First-principles data

Q: What does r2SCAN give for SmBi3O6 in Ia-3?
A: The bulk modulus B0 is 125 GPa.

Task: estimate the r²SCAN+rVV10 result for AuScO2 in P63/mmc.
Answer: heat of formation -2.46 eV atom⁻¹

Q: What does an optimally tuned hybrid with spin-orbit coupling give for AuScW2O8 in P2/c?
A: The theoretical band gap is 2.10 eV.

Q: What does HSE06+D3 give for Zn4TeS3 in Pmm2?
A: The theoretical Eg (direct) is 2.08 eV, the theoretical band gap with SOC is 2.02 eV, the crystal density is 4.78 g/cm^3 and the energy above the lowest-energy combination of other phases is 39 meV atom⁻¹.

Q: What does HSE06 give for ScAl7N8 in Cm?
A: The net spin moment is 0.00 Bohr magnetons per atom.

Task: estimate the r2SCAN result for the (100) surface of Ho2Pd2In in P4/mbm.
Answer: workfunction 3.94 eV

Task: estimate the r2SCAN result for hexagonal Pd2Ge in P-62m.
Answer: net spin moment 0.00 Bohr magnetons per atom

Task: estimate the r2SCAN result for GdFeNi4 (110) in Cmmm.
Answer: surface energy σ 1.98 J/m2